Simulation summary

wurtzite AlN (space group P63mc), interstitial Co, charge +1, 2 unpaired electrons, no free-carrier scattering, 1e20 defects/cm³ by r²SCAN + T-matrix and Boltzmann transport (remark: this method missed its lab check on dopants that give free carriers; the defect's scattering is probably a little low; leaves out scattering by the defect's spin or reorientation) => κL (⊥ c, 300 K) 159 W/m·K, lattice thermal conductivity along the c axis at room temperature 148 W/m·K
monoclinic hafnium oxide, arsenic-on-hafnium substitution, charge state +1, free-carrier scattering neglected, defect concentration 1 × 10²⁰ cm⁻³, directionally averaged by r²SCAN + T-matrix and Boltzmann transport (remark: this method missed its lab check on dopants that give free carriers; the defect's scattering is probably a little low; the host's anharmonic force constants fit less well than usual) => κph at room temperature for a 20 nm phonon-boundary scattering length 4.72 W/m·K, κph at room temperature for a 100 nm phonon-boundary scattering length 7.11 W/m·K, κph at room temperature for a 1000 nm phonon-boundary scattering length 9.83 W/m·K
clean silver (111) surface, ordered monolayer of the phosphonic acid C6H2F5O3P (R-PO(OH)2 → RPO3H* + ½ H2, R = pentafluorophenyl), 3.47 molecules/nm², 2 per cell by optB88-vdW on rev-vdW-DF2 geometries (remark: this kind of calculation missed its lab check; such changes were mostly too negative; noisy by about 0.05 eV) => work function shift relative to the uncoated surface 1.10 eV
gaseous In(NHMe)3, name: tris(methylamido)indium by binary-encounter-Bethe (BEB) theory on G0W0 levels//ωB97X-D3(BJ) (remark: not checked against measurements) => electron energy at the ionization cross section maximum 75 eV